{"formula": "cubic MnNiSn", "sg": "No. 216", "xc": "PBEsol", "computed band gap [eV]": 0.0}
{"formula": "orthorhombic AgSbS2", "sg": "No. 62", "xc": "r2SCAN", "electron effective mass [electron masses]": 0.36}
{"formula": "tetragonal LaRhNiSnSb", "sg": "No. 129", "xc": "OFR2", "remark": "doubtful: it includes the strain energy of another functional's geometry", "formation energy [eV per atom]": -0.8}
{"formula": "monoclinic Ga2Te5", "sg": "No. 12", "xc": "mTASK", "density of states within about 0.2 eV of the Fermi level [states/eV per atom]": 0.369}
{"formula": "rhombohedral Na2MnTeO6", "sg": "No. 146", "case": "antiferromagnetic order between adjacent (0001) planes", "xc": "PBEsol", "magnetic moment [μB per atom]": 0.0}
{"formula": "trigonal Ru7IrNi2", "sg": "No. 156", "xc": "PET-OMat-S (machine-learned potential)", "shear modulus (Hill average) [GPa]": 140.9, "Young's modulus (Hill average) [GPa]": 361.2, "elastic constant C11 [GPa]": 485.2, "elastic constant C12 [GPa]": 177.2, "elastic constant C13 [GPa]": 160.9, "elastic constant C33 [GPa]": 510.1}
{"formula": "orthorhombic Sr2Cr2O5", "sg": "No. 47", "case": "spin-restricted", "xc": "r2SCAN", "lattice constant a [Å]": 3.796, "lattice constant b [Å]": 3.803, "lattice constant c [Å]": 7.597, "density [g/cm³]": 5.440, "mean distance to the nearest neighbour [Å]": 2.032}
{"formula": "rhombohedral Au6In", "sg": "No. 148", "xc": "PBEsol", "remark": "without LO-TO splitting", "highest zone-center phonon [cm⁻¹]": 138}
{"formula": "rhombohedral PrCuO3", "sg": "No. 167", "case": "under +2.25% shear between [11-20] and [0001]", "xc": "PBEsol", "mean distance to the nearest neighbour [Å]": 2.018, "shortest distance from Pr to its first shell of neighbours [Å]": 2.223, "longest distance from Pr to its first shell of neighbours [Å]": 2.233}
{"formula": "Mo3Rh", "sg": "Pm-3n", "xc": "PBEsol", "density of states within about 0.2 eV of the Fermi level [states/eV per atom]": 1.317}
{"formula": "galena (PbS)", "case": "+0.5% biaxial strain parallel to (110)", "xc": "PBEsol", "lowest optical phonon at the zone centre (negative if imaginary) [cm⁻¹]": 60.94}
{"formula": "monoclinic Mn2Fe3Co2", "sg": "No. 8", "case": "under +5.4% shear between [010] and [001]", "xc": "PBEsol", "computed band gap [eV]": 0.0}
{"formula": "monoclinic C7H4Br2Se", "sg": "No. 11", "xc": "mTASK", "computed smallest direct gap [eV]": 1.577}
{"formula": "monoclinic PbCd2ZnSe4", "sg": "No. 8", "case": "+1.6% biaxial strain parallel to (010)", "xc": "rSCAN", "computed band gap [eV]": 0.5}
{"formula": "tetragonal Hf2TaTiCr8", "sg": "No. 115", "xc": "PBEsol", "bulk modulus [GPa]": 221}
{"formula": "LiAgAl2Sn2Se8", "sg": "Imm2", "case": "+0.5% uniaxial strain along [001]", "xc": "HSE06", "onset of strong absorption (10 per μm) [eV]": 2.811, "reflectance at 589 nm [%]": 24.19, "refractive index at 589 nm": 2.879, "extinction coefficient at 589 nm": 0.379, "refractive index at 193 nm": 2.281, "extinction coefficient at 193 nm": 2.392}